Simulation summary

Fe2Co21B6 (space group Fm-3m), neutral B vacancy, 29-atom cell, from the pure elements / r2SCAN (remark: doubtful: it includes the strain energy of another functional's geometry) / E_form 1.51 eV